DFT results

Task: estimate the r2SCAN meta-GGA result for triclinic Cu$_{3}$Nb$_{2}$O$_{8}$ (#2).
Answer: density 5.59 g cm⁻³, decomposition energy (negative if stable) 24 meV/atom and atomization energy per atom 5.52 eV per atom

Experiment gives K3As (P63/mmc) a density of 2.14 g/cm³.
Q: What does r2SCAN meta-GGA give for K3As (P63/mmc)?
A: The density is 2.15 g cm⁻³ and the atomization energy per atom is 1.82 eV per atom.

Task: estimate the r2SCAN meta-GGA result for NiFe2TaO6 (P1).
Answer: density 7.02 g cm⁻³ and atomization energy per atom 5.91 eV per atom

Task: estimate the DFT (PBE) result for tetragonal LaFe$_{3}$Si (#129).
Answer: density 6.55 g cm⁻³, decomposition energy (negative if stable) 56 meV/atom, atomization energy per atom 5.00 eV per atom and Fermi-level density of states 0.81 per eV per atom

Task: estimate the r2SCAN+rVV10 result for CsAg2As (P4/nmm).
Answer: density 5.74 g cm⁻³ and atomization energy per atom 2.84 eV per atom

Q: What does r2SCAN meta-GGA give for tetragonal LaGaAl$_{3}$ (#107)?
A: The density is 4.65 g cm⁻³, the decomposition energy (negative if stable) is -1 meV/atom, the atomization energy per atom is 3.98 eV per atom and the Fermi-level density of states is 0.49 per eV per atom.

Q: What does DFT (PBE) give for hexagonal Ba$_{3}$Al$_{2}$Si$_{3}$ (#189)?
A: The density is 3.75 g cm⁻³, the decomposition energy (negative if stable) is 82 meV/atom, the atomization energy per atom is 3.60 eV per atom and the Fermi-level density of states is 0.43 per eV per atom.

As measured, Li2CuO2 (Immm) has a density of 3.68 g/cm³ (single crystal, X-ray diffraction).
Task: estimate the r2SCAN meta-GGA result for orthorhombic Li$_{2}$CuO$_{2}$ (#71).
Answer: density 3.75 g cm⁻³ and atomization energy per atom 4.10 eV per atom